clean C54 TiSi2(001) surface, surface Ti atom (bonded to 8 Si, and to Cl and Ta of the adsorbate; level with the adsorbate-free surface's top heavy atom; one of 2 alike) beside intact adsorbed TaCl5, θ = 0.64 nm⁻² by r2SCAN ΔSCF on r2SCAN+rVV10 geometries (remark: its lab check passed, but had no case like this; the thin slab distorts; the surface is metastable, as it has a lower form; at best metastable, as a reacted form is lower) => EB(Ti 2p3/2) − EB(substrate Ti 2p3/2) 0.62 eV, initial-state contribution to the Ti 2p3/2 core-level shift relative to the substrate peak 0.88 eV, final-state component of the Ti 2p3/2 CLS (referenced to the substrate line) -0.26 eV
gaseous titanium tetraiodide (TiI4), Ti atom (bonded to 4 I), isolated molecule by RPBE ΔSCF on r2SCAN+rVV10 geometries (remark: less sure for a transition metal in a compound) => ΔBE(Ti 2p3/2) vs. gas-phase TiCl4 (reference Ti bonded to 4 Cl) -1.82 eV
clean (100)-oriented TiN surface, surface Ti atom (bonded to 5 N, and to N of the adsorbate; 0.2 Å above the adsorbate-free surface's top heavy atom) beside the adsorbed product of the step Hf(NMe2)4 → Hf(NMe2)3* + NMe2*, θ = 0.86 nm⁻² by r2SCAN ΔSCF on r2SCAN+rVV10 geometries (remark: its lab check passed, but had no case like this; the program warned about the relaxation's electronic state; the product may have lower forms) => EB(Ti 2p3/2) − EB(substrate Ti 2p3/2) 0.51 eV, initial-state contribution to the Ti 2p3/2 core-level shift relative to the substrate peak 0.49 eV, final-state component of the Ti 2p3/2 CLS (referenced to the substrate line) 0.02 eV
bare tetragonal SrTiO3(001), TiO2-ended, surface Ti atom (bonded to 5 O; 0.1 Å below the surface's top heavy atom; one of 8 alike) by PBEsol ΔSCF on r2SCAN+rVV10 geometries (remark: its lab check passed, but had no case like this; the real surface's full reconstruction is left out; less sure for a transition metal in a compound) => EB(Ti 2p3/2) − EB(substrate Ti 2p3/2) -0.25 eV